Calculated properties

EAM (force field) predicts that Pt4Co2Fe (R-3m) has a shear modulus (VRH average) of 65.43 GPa, an E_VRH of 179.5 GPa, a single-crystal elastic constant C11 of 351.9 GPa, a single-crystal elastic constant C12 of 196.8 GPa, a single-crystal elastic constant C13 of 167.5 GPa and a single-crystal elastic constant C33 of 336.8 GPa.
r2SCAN predicts that a sheet of CrTe2 (-0.8% uniaxial strain along a shortest lattice vector) has a density of electronic states g(E) within roughly 0.2 eV on either side of the Fermi level of 0.391 states/eV per atom, a spin polarization ratio near the Fermi energy of 50.48 % and a largest local magnetic moment (spin contribution) of 2.984 μB.
PBE gives K3CuCr2O8 (P-3m1) a lowest optical-branch frequency at the BZ center (negative for an imaginary mode) of 45.76 cm⁻¹.
GW (G₀W₀@PBE) predicts that β-quartz-type beryllium fluoride has a calculated smallest direct gap of 12.70 eV.
PBE predicts that AlFeHo (Amm2) has an a of 8.672 Å, a lattice parameter b of 5.374 Å and a unit-cell edge length c of 9.179 Å.
PET-MAD-S 1.6 (machine-learned potential) predicts that ordered In0.25Ga0.25Al0.5N (Pm) (-2.4% biaxial strain in the (010) plane) has a strain energy E_s of 15.82 meV/atom and a mean biaxial stress (tension positive) of -8.944 GPa.
PBE predicts that CuAu I (+1% biaxial strain in the (001) plane) has a D_calc of 14.35 g cm⁻³, a mean nearest-neighbour (NN) spacing of 2.716 Å and a distance from copper to the closest atom in its first coordination shell of 2.716 Å. Experimentally, unstrained CuAu (tetra-auricupride, P4/mmm) has a density of 15.03 g/cm³.
PBEsol gives yttrium platinum bismuthide (F-43m) (-0.8% uniaxial strain along [001]) (remark: without LO-TO splitting) an ω_max(Γ) of 167 cm⁻¹.